Computed values

formula; symmetry; method; result
Sr-Rh-Zn-Ga compound Sr2RhZn4Ga3; P-4m2, #115; DFT-r2SCAN; "spectral width of the indefinite-permittivity range 0.00 eV; average interband ε₂ between 800 and 2500 nm 40"
Fe15Ge; Cmmm; DFT-r2SCAN; "slope of ln(magnetic moment) vs. ln(volume) 0.60; bulk modulus 172 GPa"